Computed values

InNa₃N₂ in No. 206 was studied in SCAN, where its volume equals 14.5 Å³/atom. Sr2InRuO6 in Cm was studied in r²SCAN, where its volume equals 13.7 Å³/atom. K5Li3BaMgNi2As4S4 in P-1 was studied in r²SCAN, where its volume equals 24.2 Å³/atom. AlY₃N in No. 221 was studied in r²SCAN, where its volume equals 21.7 Å³/atom. SnGa₇Mg₁₅CuAg₈S₃₂ in No. 1 was studied in r2SCANh, where its volume equals 22.1 Å³/atom. Ru₂NiCa₂ in No. 166 was studied in GGA-PBEsol, where its volume equals 25.1 Å³/atom. Pt₆YO₈ in No. 200 was studied in r²SCAN, where its volume equals 12.6 Å³/atom. Within r2SCAN+rVV10, Ta₄MnAg₅Cs₁₀Te₂₀ in No. 15 is found to have a volume of 39.8 Å³/atom. Within r2SCAN+rVV10, Ca2MgTe3 in Cmc21 is found to have a volume of 30.0 Å³/atom. BiPd₁₂Y₃ in No. 123 was studied in r²SCAN, where its volume equals 17.2 Å³/atom. Within r²SCAN, Al₂Ni₃Te in No. 166 is found to have a volume of 13.9 Å³/atom. Within r²SCAN, Ti2MnFe2Si in Cmcm is found to have a volume of 13.0 Å³/atom.